Relaxed structures from a DFT study of the reaction Si-H* + Al(acac)3 → Si-Al(acac)2* + Hacac (ligand exchange on a hydrogen-ended surface) on Si(100)-(2×1), with one H on each dimer atom

They can include metastable forms, forms that only their symmetry keeps from distorting, and reference structures, such as a clean host or a free molecule. Many lattices were held, and may come from another functional. Learned potentials proposed many of the starting structures, and made any amorphous part.

A slab (1 Al, 15 C, 45 H, 6 O and 56 Si atoms), relaxed in r2SCAN+rVV10 with the first 32 atoms held:
123
Lattice="10.8715 0 0 0 10.8715 0 0 0 30" pbc="T T F"
H 0.806 0.806 6.005
H 6.239 0.804 6
H 1.912 1.912 6.005
H 7.35 1.914 6
H 3.524 3.524 6.005
H 8.957 3.522 6
H 4.63 4.63 6.005
H 10.068 4.632 6
H 0.804 6.239 6
H 6.242 6.242 6.005
H 7.348 7.348 6.005
H 1.914 7.35 6
H 3.522 8.957 6
H 8.959 8.959 6.005
H 4.632 10.068 6
H 10.066 10.066 6.005
Si 0 0 6.928
Si 5.436 0 6.928
Si 2.718 2.718 6.928
Si 8.154 2.718 6.928
Si 0 5.436 6.928
Si 5.436 5.436 6.928
Si 2.718 8.154 6.928
Si 8.154 8.154 6.928
Si 4.077 1.359 8.287
Si 9.513 1.359 8.287
Si 1.359 4.077 8.287
Si 6.795 4.077 8.287
Si 4.077 6.795 8.287
Si 9.513 6.795 8.287
Si 1.359 9.513 8.287
Si 6.795 9.513 8.287
Si 8.133 0.022 9.643
Si 5.46 2.695 9.643
Si 10.847 2.74 9.64
Si 8.176 5.41 9.642
Si 2.695 5.461 9.64
Si 0.024 8.132 9.643
Si 5.413 8.176 9.641
Si 2.741 10.848 9.643
Si 1.356 1.359 10.913
Si 4.077 4.081 10.912
Si 6.794 6.793 10.914
Si 9.515 9.513 10.919
Si 6.796 1.355 11.083
Si 9.51 4.07 11.081
Si 1.364 6.799 11.081
Si 4.081 9.512 11.082
Si 0.002 0.003 12.237
Si 2.717 2.721 12.219
Si 5.433 5.438 12.232
Si 8.151 8.154 12.227
Si 8.153 2.709 12.488
Si 0.001 5.434 12.467
Si 2.726 8.157 12.487
Si 5.44 10.867 12.485
Si 9.583 1.272 13.738
Si 3.999 1.44 13.706
Si 1.431 4.004 13.707
Si 6.713 4.146 13.719
Si 4.161 6.724 13.733
Si 9.441 6.864 13.704
Si 6.876 9.429 13.729
Si 1.297 9.598 13.726
Si 2.214 0.533 14.937
Si 0.505 2.221 14.931
Si 4.912 3.228 14.929
Si 3.217 4.93 14.928
Si 7.653 5.933 14.92
Si 10.379 8.648 14.915
Si 5.958 7.64 14.955
Si 8.671 10.336 14.953
H 2.61 0.219 16.338
H 0.147 2.607 16.329
H 5.238 2.859 16.335
H 2.84 5.282 16.33
H 8.041 5.547 16.308
H 10.761 8.257 16.302
H 7.65 2.161 16.428
H 5.62 8.006 16.361
H 8.305 10.652 16.362
H 3.241 8.541 16.504
H 8.524 7.712 17.438
C 7.808 2.434 17.476
C 2.725 8.435 17.461
H 1.898 9.155 17.463
H 7.863 3.519 17.562
H 2.306 7.432 17.553
H 8.766 1.994 17.773
O 6.561 0.584 18.246
C 6.724 1.846 18.328
O 4.442 9.748 18.414
C 8.75 7.654 18.507
H 9.829 7.603 18.65
C 3.65 8.768 18.593
H 8.288 6.732 18.874
O 6.87 8.959 19.025
H 6.127 3.747 19.114
C 5.959 2.678 19.153
C 8.124 8.824 19.2
Al 5.771 10.379 19.587
H 2.857 7.205 19.823
C 3.556 8.032 19.78
C 4.927 2.183 19.959
C 8.904 9.669 19.997
O 4.679 0.944 20.114
H 9.966 9.475 20.076
H 3.007 3.032 20.266
H 4.339 4.169 20.583
C 4.017 3.132 20.679
O 7.111 0.12 20.778
C 8.346 10.694 20.772
C 4.266 8.376 20.934
O 5.098 9.336 20.995
H 9.157 1.689 21.377
H 10.258 0.316 21.666
C 9.218 0.639 21.679
H 3.96 2.853 21.734
H 3.346 6.795 22.095
C 4.059 7.612 22.207
H 5.019 7.217 22.549
H 8.825 0.582 22.698
H 3.705 8.298 22.982

A slab (1 Al, 15 C, 45 H, 6 O and 56 Si atoms), relaxed in r2SCAN+rVV10 with the first 32 atoms held:
123
Lattice="10.8715 0 0 0 10.8715 0 0 0 30" pbc="T T F"
H 0.806 0.806 6.005
H 6.239 0.804 6
H 1.912 1.912 6.005
H 7.35 1.914 6
H 3.524 3.524 6.005
H 8.957 3.522 6
H 4.63 4.63 6.005
H 10.068 4.632 6
H 0.804 6.239 6
H 6.242 6.242 6.005
H 7.348 7.348 6.005
H 1.914 7.35 6
H 3.522 8.957 6
H 8.959 8.959 6.005
H 4.632 10.068 6
H 10.066 10.066 6.005
Si 0 0 6.928
Si 5.436 0 6.928
Si 2.718 2.718 6.928
Si 8.154 2.718 6.928
Si 0 5.436 6.928
Si 5.436 5.436 6.928
Si 2.718 8.154 6.928
Si 8.154 8.154 6.928
Si 4.077 1.359 8.287
Si 9.513 1.359 8.287
Si 1.359 4.077 8.287
Si 6.795 4.077 8.287
Si 4.077 6.795 8.287
Si 9.513 6.795 8.287
Si 1.359 9.513 8.287
Si 6.795 9.513 8.287
Si 8.132 0.022 9.643
Si 5.459 2.695 9.643
Si 10.847 2.74 9.64
Si 8.176 5.411 9.642
Si 2.694 5.462 9.64
Si 0.024 8.132 9.643
Si 5.413 8.176 9.641
Si 2.741 10.848 9.643
Si 1.356 1.359 10.913
Si 4.076 4.08 10.912
Si 6.794 6.793 10.914
Si 9.514 9.513 10.919
Si 6.795 1.356 11.083
Si 9.509 4.07 11.081
Si 1.363 6.799 11.082
Si 4.081 9.513 11.081
Si 0.001 0.003 12.236
Si 2.715 2.721 12.22
Si 5.432 5.438 12.231
Si 8.15 8.153 12.227
Si 8.152 2.709 12.488
Si -0.001 5.434 12.467
Si 2.726 8.158 12.486
Si 5.439 10.868 12.485
Si 9.583 1.272 13.737
Si 3.998 1.441 13.708
Si 1.429 4.004 13.708
Si 6.711 4.147 13.719
Si 4.16 6.724 13.731
Si 9.439 6.863 13.704
Si 6.874 9.429 13.729
Si 1.297 9.599 13.725
Si 2.213 0.532 14.939
Si 0.503 2.22 14.931
Si 4.908 3.231 14.93
Si 3.215 4.932 14.927
Si 7.651 5.934 14.921
Si 10.38 8.647 14.913
Si 5.956 7.641 14.955
Si 8.672 10.335 14.951
H 2.609 0.213 16.339
H 0.138 2.607 16.327
H 5.232 2.864 16.337
H 2.839 5.287 16.329
H 8.039 5.545 16.308
H 10.763 8.258 16.301
H 7.626 2.147 16.412
H 5.616 8.009 16.36
H 8.308 10.649 16.361
H 3.217 8.509 16.55
H 8.544 7.745 17.406
C 7.796 2.416 17.459
H 7.865 3.501 17.545
C 2.698 8.429 17.508
H 1.881 9.158 17.493
H 2.268 7.433 17.619
H 8.751 1.964 17.747
O 6.538 0.578 18.241
C 6.712 1.841 18.32
O 4.421 9.75 18.439
C 8.715 7.641 18.482
C 3.627 8.773 18.633
H 9.785 7.542 18.668
H 8.198 6.728 18.794
O 6.849 8.95 19.029
C 5.963 2.678 19.148
H 6.134 3.748 19.106
C 8.105 8.814 19.183
Al 5.766 10.382 19.592
C 3.536 8.053 19.83
H 2.83 7.234 19.889
C 4.937 2.193 19.971
H 3.539 3.817 20.001
H 9.964 9.472 20.016
C 8.9 9.664 19.959
O 4.685 0.958 20.135
C 4.067 3.171 20.708
C 8.359 10.698 20.734
O 7.124 0.123 20.764
C 4.262 8.402 20.973
O 5.103 9.355 21.015
H 9.197 1.696 21.283
H 3.348 2.64 21.329
H 4.684 3.821 21.335
H 10.287 0.321 21.592
C 9.25 0.654 21.612
H 3.288 6.891 22.183
C 4.068 7.649 22.255
H 5.012 7.173 22.534
H 8.87 0.626 22.636
H 3.824 8.357 23.051

A slab (1 Al, 15 C, 45 H, 6 O and 56 Si atoms), relaxed in r2SCAN+rVV10 with the first 32 atoms held:
123
Lattice="10.8715 0 0 0 10.8715 0 0 0 30" pbc="T T F"
H 0.806 0.806 6.005
H 6.239 0.804 6
H 1.912 1.912 6.005
H 7.35 1.914 6
H 3.524 3.524 6.005
H 8.957 3.522 6
H 4.63 4.63 6.005
H 10.068 4.632 6
H 0.804 6.239 6
H 6.242 6.242 6.005
H 7.348 7.348 6.005
H 1.914 7.35 6
H 3.522 8.957 6
H 8.959 8.959 6.005
H 4.632 10.068 6
H 10.066 10.066 6.005
Si 0 0 6.928
Si 5.436 0 6.928
Si 2.718 2.718 6.928
Si 8.154 2.718 6.928
Si 0 5.436 6.928
Si 5.436 5.436 6.928
Si 2.718 8.154 6.928
Si 8.154 8.154 6.928
Si 4.077 1.359 8.287
Si 9.513 1.359 8.287
Si 1.359 4.077 8.287
Si 6.795 4.077 8.287
Si 4.077 6.795 8.287
Si 9.513 6.795 8.287
Si 1.359 9.513 8.287
Si 6.795 9.513 8.287
Si 8.13 0.023 9.642
Si 5.466 2.688 9.64
Si 10.847 2.742 9.641
Si 8.176 5.411 9.647
Si 2.695 5.459 9.637
Si 0.019 8.135 9.641
Si 5.413 8.178 9.641
Si 2.741 10.848 9.647
Si 1.349 1.357 10.916
Si 4.081 4.073 10.9
Si 6.799 6.805 10.917
Si 9.507 9.513 10.919
Si 6.797 1.353 11.088
Si 9.509 4.066 11.088
Si 1.358 6.798 11.071
Si 4.087 9.516 11.086
Si 10.853 0.008 12.239
Si 2.725 2.714 12.212
Si 5.436 5.435 12.212
Si 8.144 8.171 12.245
Si 8.163 2.693 12.5
Si 10.867 5.442 12.467
Si 2.715 8.158 12.469
Si 5.457 10.858 12.501
Si 4.007 1.434 13.708
Si 1.435 4.003 13.687
Si 6.72 4.15 13.701
Si 4.152 6.72 13.698
Si 9.444 6.883 13.713
Si 1.271 9.586 13.703
Si 9.549 1.221 13.78
Si 6.918 9.465 13.777
Si 2.209 0.506 14.906
Si 0.509 2.211 14.892
Si 4.921 3.238 14.91
Si 3.218 4.933 14.909
Si 7.644 5.947 14.906
Si 5.946 7.641 14.904
Si 10.348 8.686 14.928
Si 8.617 10.378 15.171
H 2.573 0.135 16.307
H 0.197 2.633 16.291
H 5.299 2.875 16.299
H 2.835 5.308 16.31
H 7.989 5.589 16.318
H 5.576 7.925 16.316
H 10.851 8.216 16.254
H 8.433 2.023 16.612
H 9.425 4.02 17.24
O 7.739 1.918 17.289
H 3.983 9.966 17.674
O 6.564 10.064 17.737
Al 8.333 10.606 17.734
O 10.061 0.507 17.836
H 1.441 1.664 17.966
H 4.505 8.326 18.028
C 7.801 2.981 18.158
C 9.122 3.652 18.227
H 10.23 6.614 18.157
O 8.956 8.926 18.201
H 4.205 4.561 18.42
C 4.437 9.337 18.444
C 0.178 0.025 18.487
O 5.104 1.679 18.538
H 9.877 2.926 18.544
C 10.091 8.642 18.716
C 5.804 9.857 18.74
C 1.292 0.975 18.799
C 5.373 2.828 18.85
C 6.731 3.375 18.875
H 9.096 4.494 18.916
C 0.243 9.569 18.926
H 2.231 0.473 19.03
C 10.283 7.204 19.078
C 4.284 3.811 19.216
H 3.331 3.292 19.31
H 3.807 9.32 19.334
H 1.154 9.232 19.404
O 8.185 0.334 19.498
H 6.883 4.27 19.471
H 0.364 7.016 19.573
H 0.992 1.568 19.672
H 9.456 6.881 19.717
H 4.52 4.349 20.139
C 6.173 10.124 20.067
C 7.31 10.863 20.367
H 5.463 9.912 20.856
H 7.524 1.594 21.732
C 7.557 0.5 21.753
H 8.564 0.217 22.072
H 6.824 0.132 22.47

A slab (1 Al, 15 C, 45 H, 6 O and 56 Si atoms), relaxed in r2SCAN+rVV10 with the first 32 atoms held:
123
Lattice="10.8715 0 0 0 10.8715 0 0 0 30" pbc="T T F"
H 0.806 0.806 6.005
H 6.239 0.804 6
H 1.912 1.912 6.005
H 7.35 1.914 6
H 3.524 3.524 6.005
H 8.957 3.522 6
H 4.63 4.63 6.005
H 10.068 4.632 6
H 0.804 6.239 6
H 6.242 6.242 6.005
H 7.348 7.348 6.005
H 1.914 7.35 6
H 3.522 8.957 6
H 8.959 8.959 6.005
H 4.632 10.068 6
H 10.066 10.066 6.005
Si 0 0 6.928
Si 5.436 0 6.928
Si 2.718 2.718 6.928
Si 8.154 2.718 6.928
Si 0 5.436 6.928
Si 5.436 5.436 6.928
Si 2.718 8.154 6.928
Si 8.154 8.154 6.928
Si 4.077 1.359 8.287
Si 9.513 1.359 8.287
Si 1.359 4.077 8.287
Si 6.795 4.077 8.287
Si 4.077 6.795 8.287
Si 9.513 6.795 8.287
Si 1.359 9.513 8.287
Si 6.795 9.513 8.287
Si 8.131 0.022 9.641
Si 5.459 2.694 9.643
Si 10.85 2.74 9.643
Si 8.178 5.412 9.643
Si 2.693 5.458 9.64
Si 0.022 8.129 9.642
Si 5.413 8.179 9.64
Si 2.742 10.849 9.643
Si 1.362 1.36 10.919
Si 4.072 4.075 10.913
Si 6.795 6.798 10.913
Si 9.51 9.51 10.914
Si 6.799 1.36 11.082
Si 9.512 4.072 11.083
Si 1.356 6.789 11.08
Si 4.081 9.515 11.082
Si 10.868 -0.001 12.224
Si 2.719 2.72 12.238
Si 5.434 5.437 12.219
Si 8.151 8.154 12.233
Si 5.444 0.003 12.484
Si 8.157 2.713 12.488
Si 10.87 5.427 12.485
Si 2.718 8.15 12.47
Si 9.594 1.274 13.728
Si 4.015 1.442 13.725
Si 1.429 3.992 13.738
Si 6.714 4.157 13.709
Si 4.149 6.719 13.708
Si 9.431 6.862 13.72
Si 6.878 9.442 13.732
Si 1.285 9.582 13.704
Si 2.224 0.494 14.914
Si 4.932 3.245 14.941
Si 3.223 4.937 14.935
Si 7.627 5.947 14.93
Si 5.934 7.648 14.927
Si 10.371 8.65 14.921
Si 0.516 2.184 14.952
Si 8.675 10.358 14.957
H 2.607 0.103 16.3
H 5.328 2.919 16.34
H 2.858 5.323 16.332
H 7.95 5.578 16.337
H 5.557 8 16.329
H 10.762 8.258 16.307
H 0.15 2.503 16.36
H 8.336 10.73 16.361
H 5.925 0.309 16.535
H 10.331 4.857 16.504
H 0.387 10.448 17.408
C 5.411 0.223 17.496
H 4.606 0.966 17.494
C 10.454 5.144 17.552
H 10.477 6.231 17.63
H 4.966 10.104 17.594
H 0.545 4.734 17.877
O 9.226 3.268 18.286
O 7.128 1.533 18.448
C 9.369 4.531 18.385
C 0.59 10.357 18.479
C 6.35 0.539 18.619
H 1.666 10.297 18.64
H 0.114 9.428 18.808
O 9.57 0.761 19.028
C 10.827 0.641 19.19
C 8.585 5.34 19.215
H 8.731 6.413 19.186
Al 8.46 2.162 19.617
H 5.603 9.81 19.828
C 6.287 10.649 19.792
H 1.801 1.316 20.038
C 0.734 1.493 19.979
C 7.57 4.818 20.024
O 7.352 3.573 20.174
H 5.624 5.552 20.442
H 6.896 6.789 20.612
C 0.175 2.505 20.769
O 9.806 2.78 20.8
C 6.651 5.738 20.77
C 7.01 0.108 20.942
O 7.818 1.086 21.015
H 0.915 4.388 21.415
H 2.103 3.066 21.583
C 1.05 3.331 21.663
H 6.692 5.503 21.837
H 6.091 9.396 22.101
C 6.853 10.17 22.194
H 7.814 9.705 22.437
H 0.72 3.207 22.698
H 6.606 10.835 23.024

A slab (1 Al, 15 C, 45 H, 6 O and 56 Si atoms), relaxed in r2SCAN+rVV10 with the first 32 atoms held:
123
Lattice="10.8715 0 0 0 10.8715 0 0 0 30" pbc="T T F"
H 0.806 0.806 6.005
H 6.239 0.804 6
H 1.912 1.912 6.005
H 7.35 1.914 6
H 3.524 3.524 6.005
H 8.957 3.522 6
H 4.63 4.63 6.005
H 10.068 4.632 6
H 0.804 6.239 6
H 6.242 6.242 6.005
H 7.348 7.348 6.005
H 1.914 7.35 6
H 3.522 8.957 6
H 8.959 8.959 6.005
H 4.632 10.068 6
H 10.066 10.066 6.005
Si 0 0 6.928
Si 5.436 0 6.928
Si 2.718 2.718 6.928
Si 8.154 2.718 6.928
Si 0 5.436 6.928
Si 5.436 5.436 6.928
Si 2.718 8.154 6.928
Si 8.154 8.154 6.928
Si 4.077 1.359 8.287
Si 9.513 1.359 8.287
Si 1.359 4.077 8.287
Si 6.795 4.077 8.287
Si 4.077 6.795 8.287
Si 9.513 6.795 8.287
Si 1.359 9.513 8.287
Si 6.795 9.513 8.287
Si 8.134 0.023 9.641
Si 5.462 2.693 9.64
Si 10.848 2.738 9.644
Si 8.177 5.411 9.643
Si 2.693 5.463 9.638
Si 0.022 8.133 9.643
Si 5.41 8.177 9.642
Si 2.738 10.849 9.644
Si 1.354 1.355 10.922
Si 4.077 4.079 10.903
Si 6.793 6.794 10.912
Si 9.515 9.516 10.919
Si 6.8 1.358 11.08
Si 9.512 4.073 11.084
Si 1.359 6.798 11.081
Si 4.073 9.512 11.084
Si 2.719 2.726 12.215
Si 5.433 5.432 12.223
Si 8.15 8.155 12.222
Si 10.87 10.869 12.25
Si 5.439 0 12.475
Si 8.159 2.71 12.49
Si 0.001 5.436 12.475
Si 2.712 8.157 12.489
Si 4.002 1.441 13.697
Si 1.437 4.001 13.71
Si 6.713 4.147 13.714
Si 4.151 6.715 13.716
Si 9.437 6.875 13.706
Si 6.875 9.44 13.717
Si 1.279 9.584 13.748
Si 9.589 1.28 13.751
Si 2.225 0.522 14.927
Si 0.526 2.215 14.942
Si 4.922 3.223 14.931
Si 3.223 4.928 14.934
Si 7.647 5.94 14.913
Si 5.945 7.644 14.922
Si 10.349 8.648 14.956
Si 8.655 10.354 14.962
H 2.651 0.214 16.32
H 0.213 2.596 16.346
H 5.288 2.835 16.327
H 2.845 5.303 16.33
H 8.026 5.558 16.303
H 5.574 8.012 16.32
H 10.685 8.231 16.346
H 8.257 10.695 16.358
H 8.368 2.233 16.629
H 2.221 8.646 16.615
H 9.22 3.558 17.407
H 7.992 7.885 17.458
C 8.434 2.811 17.555
H 7.489 3.325 17.735
C 2.547 8.604 17.658
H 3.636 8.585 17.7
H 2.151 7.669 18.07
O 0.701 9.918 18.33
C 1.962 9.746 18.433
O 9.816 1.145 18.502
C 7.901 7.656 18.525
C 8.82 1.917 18.695
H 7.878 6.575 18.661
H 6.954 8.091 18.857
O 9.092 9.58 19.134
H 3.858 10.379 19.2
C 2.789 10.545 19.227
C 9.028 8.314 19.256
Al 10.494 10.71 19.673
C 8.108 2.004 19.897
C 2.287 0.724 20.005
H 7.267 2.684 19.952
C 9.917 7.552 20.022
H 9.786 6.478 20.055
O 1.046 0.961 20.161
H 3.011 2.678 20.408
H 4.272 1.419 20.513
C 3.226 1.65 20.715
C 0.038 8.136 20.82
O 0.271 9.385 20.867
C 8.485 1.304 21.047
O 9.467 0.499 21.097
H 1.944 7.446 21.459
H 0.655 6.221 21.621
C 0.891 7.28 21.708
H 3.038 1.595 21.791
H 6.917 2.211 22.236
C 7.727 1.488 22.328
H 7.32 0.522 22.642
H 0.76 7.6 22.745
H 8.419 1.808 23.111

A slab (1 Al, 15 C, 45 H, 6 O and 56 Si atoms), relaxed in r2SCAN+rVV10 with the first 32 atoms held:
123
Lattice="10.8715 0 0 0 10.8715 0 0 0 30" pbc="T T F"
H 0.806 0.806 6.005
H 6.239 0.804 6
H 1.912 1.912 6.005
H 7.35 1.914 6
H 3.524 3.524 6.005
H 8.957 3.522 6
H 4.63 4.63 6.005
H 10.068 4.632 6
H 0.804 6.239 6
H 6.242 6.242 6.005
H 7.348 7.348 6.005
H 1.914 7.35 6
H 3.522 8.957 6
H 8.959 8.959 6.005
H 4.632 10.068 6
H 10.066 10.066 6.005
Si 0 0 6.928
Si 5.436 0 6.928
Si 2.718 2.718 6.928
Si 8.154 2.718 6.928
Si 0 5.436 6.928
Si 5.436 5.436 6.928
Si 2.718 8.154 6.928
Si 8.154 8.154 6.928
Si 4.077 1.359 8.287
Si 9.513 1.359 8.287
Si 1.359 4.077 8.287
Si 6.795 4.077 8.287
Si 4.077 6.795 8.287
Si 9.513 6.795 8.287
Si 1.359 9.513 8.287
Si 6.795 9.513 8.287
Si 8.134 0.022 9.642
Si 5.462 2.693 9.64
Si 10.848 2.738 9.644
Si 8.177 5.411 9.642
Si 2.693 5.462 9.639
Si 0.023 8.133 9.643
Si 5.41 8.177 9.642
Si 2.739 10.849 9.644
Si 1.355 1.355 10.922
Si 4.076 4.078 10.903
Si 6.794 6.795 10.911
Si 9.516 9.516 10.92
Si 6.8 1.358 11.081
Si 9.512 4.073 11.084
Si 1.359 6.798 11.081
Si 4.074 9.512 11.084
Si 2.72 2.725 12.218
Si 5.433 5.432 12.221
Si 8.151 8.156 12.223
Si -0.001 10.87 12.25
Si 5.44 -0.001 12.476
Si 8.159 2.71 12.489
Si 0.001 5.436 12.476
Si 2.713 8.156 12.489
Si 4.003 1.44 13.701
Si 1.438 4.001 13.712
Si 6.714 4.148 13.711
Si 4.152 6.714 13.714
Si 9.438 6.876 13.708
Si 6.877 9.44 13.718
Si 1.28 9.584 13.748
Si 9.59 1.28 13.75
Si 2.224 0.521 14.93
Si 0.526 2.215 14.943
Si 4.925 3.223 14.931
Si 3.225 4.928 14.934
Si 7.647 5.939 14.912
Si 5.944 7.643 14.921
Si 10.352 8.65 14.958
Si 8.655 10.356 14.963
H 2.645 0.21 16.324
H 0.212 2.595 16.347
H 5.296 2.838 16.327
H 2.849 5.305 16.33
H 8.027 5.555 16.301
H 5.569 8.011 16.319
H 10.692 8.237 16.349
H 8.259 10.702 16.358
H 8.416 2.279 16.662
H 2.238 8.664 16.681
H 7.998 7.884 17.439
H 9.261 3.596 17.464
C 8.471 2.849 17.594
C 2.574 8.634 17.721
H 7.526 3.364 17.767
H 3.664 8.636 17.756
H 2.201 7.693 18.142
O 0.712 9.931 18.377
O 9.82 1.154 18.538
C 7.872 7.675 18.506
C 1.972 9.766 18.497
C 8.839 1.944 18.732
H 7.824 6.597 18.659
H 6.926 8.136 18.805
O 9.081 9.586 19.128
C 8.995 8.322 19.255
H 3.854 10.398 19.302
C 2.783 10.56 19.314
Al 10.477 10.705 19.707
C 8.126 2.041 19.933
H 7.304 2.742 19.99
C 9.859 7.551 20.04
C 2.263 0.719 20.106
H 9.711 6.479 20.077
O 1.019 0.95 20.241
H 2.97 2.663 20.583
H 4.234 1.407 20.676
C 10.851 8.122 20.848
C 3.183 1.627 20.863
O 0.231 9.366 20.895
O 9.427 0.478 21.122
C 8.471 1.313 21.076
H 0.593 6.194 21.625
H 1.865 7.446 21.556
C 0.806 7.255 21.75
H 2.972 1.539 21.933
C 7.7 1.492 22.349
H 6.936 2.265 22.272
H 7.229 0.541 22.615
H 0.619 7.543 22.789
H 8.393 1.738 23.158

A slab (1 Al, 15 C, 45 H, 6 O and 56 Si atoms), relaxed in r2SCAN+rVV10 with the first 32 atoms held:
123
Lattice="10.8715 0 0 0 10.8715 0 0 0 30" pbc="T T F"
H 0.806 0.806 6.006
H 6.239 0.804 6
H 1.912 1.912 6.006
H 7.35 1.914 6
H 3.524 3.524 6.006
H 8.957 3.522 6
H 4.63 4.63 6.006
H 10.068 4.632 6
H 0.804 6.239 6
H 6.242 6.242 6.006
H 7.348 7.348 6.006
H 1.914 7.35 6
H 3.522 8.957 6
H 8.959 8.959 6.006
H 4.632 10.068 6
H 10.066 10.066 6.006
Si 0 0 6.928
Si 5.436 0 6.928
Si 2.718 2.718 6.928
Si 8.154 2.718 6.928
Si 0 5.436 6.928
Si 5.436 5.436 6.928
Si 2.718 8.154 6.928
Si 8.154 8.154 6.928
Si 4.077 1.359 8.287
Si 9.513 1.359 8.287
Si 1.359 4.077 8.287
Si 6.795 4.077 8.287
Si 4.077 6.795 8.287
Si 9.513 6.795 8.287
Si 1.359 9.513 8.287
Si 6.795 9.513 8.287
Si 8.131 0.022 9.642
Si 5.459 2.694 9.643
Si 10.851 2.74 9.643
Si 8.178 5.413 9.644
Si 2.693 5.458 9.64
Si 0.022 8.129 9.642
Si 5.413 8.179 9.641
Si 2.742 10.85 9.643
Si 1.362 1.36 10.919
Si 4.072 4.075 10.914
Si 6.796 6.799 10.914
Si 9.51 9.51 10.915
Si 6.799 1.36 11.082
Si 9.512 4.073 11.084
Si 1.356 6.789 11.081
Si 4.081 9.516 11.083
Si 10.869 -0.001 12.225
Si 2.719 2.719 12.24
Si 5.433 5.438 12.219
Si 8.152 8.155 12.236
Si 5.444 0.003 12.485
Si 8.157 2.714 12.488
Si 10.87 5.427 12.487
Si 2.718 8.151 12.47
Si 9.594 1.275 13.728
Si 4.015 1.442 13.727
Si 1.429 3.991 13.739
Si 6.714 4.158 13.709
Si 4.149 6.72 13.708
Si 9.431 6.863 13.724
Si 6.878 9.443 13.734
Si 1.285 9.582 13.705
Si 2.223 0.493 14.917
Si 4.931 3.246 14.942
Si 3.223 4.937 14.935
Si 7.626 5.947 14.931
Si 5.932 7.649 14.928
Si 10.37 8.653 14.925
Si 0.516 2.183 14.952
Si 8.675 10.361 14.958
H 2.602 0.103 16.305
H 5.328 2.921 16.34
H 2.86 5.325 16.332
H 7.946 5.578 16.338
H 5.555 8.001 16.33
H 10.762 8.27 16.313
H 0.149 2.499 16.361
H 10.326 4.854 16.447
H 8.338 10.732 16.362
H 5.944 0.31 16.543
C 5.427 0.23 17.503
H 4.618 0.969 17.494
C 10.472 5.137 17.494
H 0.43 10.408 17.504
H 10.506 6.224 17.573
H 4.985 10.11 17.609
H 0.565 4.717 17.799
O 9.25 3.27 18.263
C 9.394 4.534 18.344
O 7.158 1.534 18.438
C 6.362 0.558 18.627
C 0.626 10.354 18.579
H 1.702 10.304 18.75
H 0.153 9.435 18.937
O 9.602 0.778 19.058
H 8.767 6.425 19.129
C 10.855 0.657 19.249
C 8.616 5.354 19.168
Al 8.479 2.185 19.608
C 6.274 10.699 19.818
H 5.576 9.873 19.868
C 0.748 1.522 20.04
C 7.594 4.845 19.978
H 1.813 1.344 20.125
O 7.364 3.603 20.134
H 5.652 5.565 20.445
H 6.912 6.826 20.523
C 6.688 5.778 20.723
C 0.175 2.552 20.796
O 9.806 2.829 20.796
C 6.999 0.169 20.964
O 7.826 1.133 21.019
H 0.922 4.447 21.391
H 2.083 3.118 21.655
C 1.031 3.399 21.689
H 6.777 5.581 21.795
H 6.059 9.489 22.148
C 6.82 10.264 22.234
H 7.775 9.807 22.507
H 0.662 3.324 22.715
H 6.557 0.081 23.041

A slab (1 Al, 10 C, 37 H, 4 O and 56 Si atoms), relaxed in r2SCAN+rVV10 with the first 32 atoms held:
108
Lattice="10.8715 0 0 0 10.8715 0 0 0 30" pbc="T T F"
H 0.806 0.806 6.005
H 6.239 0.804 6
H 1.912 1.912 6.005
H 7.35 1.914 6
H 3.524 3.524 6.005
H 8.957 3.522 6
H 4.63 4.63 6.005
H 10.068 4.632 6
H 0.804 6.239 6
H 6.242 6.242 6.005
H 7.348 7.348 6.005
H 1.914 7.35 6
H 3.522 8.957 6
H 8.959 8.959 6.005
H 4.632 10.068 6
H 10.066 10.066 6.005
Si 0 0 6.928
Si 5.436 0 6.928
Si 2.718 2.718 6.928
Si 8.154 2.718 6.928
Si 0 5.436 6.928
Si 5.436 5.436 6.928
Si 2.718 8.154 6.928
Si 8.154 8.154 6.928
Si 4.077 1.359 8.287
Si 9.513 1.359 8.287
Si 1.359 4.077 8.287
Si 6.795 4.077 8.287
Si 4.077 6.795 8.287
Si 9.513 6.795 8.287
Si 1.359 9.513 8.287
Si 6.795 9.513 8.287
Si 8.131 0.022 9.642
Si 5.463 2.689 9.639
Si 10.848 2.742 9.641
Si 8.177 5.412 9.644
Si 2.694 5.46 9.639
Si 0.02 8.134 9.642
Si 5.413 8.176 9.642
Si 2.742 10.848 9.644
Si 1.352 1.355 10.913
Si 4.079 4.074 10.902
Si 6.798 6.799 10.917
Si 9.508 9.512 10.92
Si 6.796 1.354 11.085
Si 9.51 4.072 11.085
Si 1.358 6.799 11.077
Si 4.081 9.513 11.085
Si 10.859 0.006 12.235
Si 2.716 2.719 12.212
Si 5.437 5.431 12.216
Si 8.145 8.164 12.242
Si 8.161 2.701 12.489
Si 10.868 5.444 12.474
Si 2.714 8.158 12.479
Si 5.449 10.858 12.492
Si 3.999 1.434 13.701
Si 1.433 4.003 13.699
Si 6.723 4.147 13.706
Si 4.155 6.716 13.704
Si 9.442 6.882 13.72
Si 1.268 9.588 13.718
Si 9.567 1.25 13.75
Si 6.9 9.452 13.761
Si 2.196 0.524 14.907
Si 0.492 2.228 14.918
Si 4.92 3.231 14.905
Si 3.22 4.931 14.917
Si 7.652 5.935 14.919
Si 5.949 7.63 14.919
Si 10.334 8.693 14.94
Si 8.619 10.406 15.084
H 2.579 0.156 16.304
H 0.151 2.64 16.311
H 5.277 2.846 16.301
H 2.849 5.299 16.32
H 8.019 5.558 16.321
H 5.569 7.917 16.329
H 10.776 8.264 16.305
H 3.967 9.266 17.208
Al 8.203 10.777 17.509
O 6.473 10.06 17.652
O 9.869 0.678 17.948
H 1.634 1.367 17.952
O 7.548 1.518 18.11
H 6.64 3.947 18.105
C 5.395 10.555 18.115
C 4.228 9.625 18.207
O 8.702 9.253 18.419
C 5.284 1.016 18.532
C 6.375 1.879 18.487
H 9.842 6.846 18.491
C 10.847 0.219 18.62
H 3.355 10.101 18.652
H 4.518 8.746 18.791
C 1.096 1.174 18.886
H 4.328 1.387 18.876
C 6.255 3.308 18.905
C 9.822 8.906 18.941
H 5.228 3.589 19.136
C 0.026 9.775 19.1
H 0.68 2.129 19.216
C 9.903 7.482 19.381
H 1.794 0.792 19.632
H 0.914 9.43 19.612
H 6.89 3.476 19.781
H 10.827 7.262 19.915
H 9.039 7.239 20.004
